orthorhombic InSbSe3(100) surface [Pnma, no. 62] (10.1 Å film) was studied in PBEsol+D3(BJ), where its ionisation energy equals 5.6 eV.

A gold substitutional on gallium (2-fold site) in tetragonal Ga3Fe [P42/mnm, no. 136] (8.33% Au) was studied in r²SCAN (remark: doubtful), where its net magnetic moment of the simulation cell (spin only) equals 1.998 μ_B and its largest local spin magnetic moment μ_spin equals 1.693 μ_B.

Within optB88-vdW, a copper substitutional on germanium (site 2 of 3) in orthorhombic ZnPd3La2Ge4 [C222, no. 21] (1 in 12) is found to have a mean density of states in a window of roughly ±0.4 eV centred on E_F of 0.427 states/eV per atom.

Within r²SCAN, monoclinic In4S3Se3(100) surface [C2, no. 5] (19.6 Å film) is found to have a calculated min. direct gap of 0.767 eV.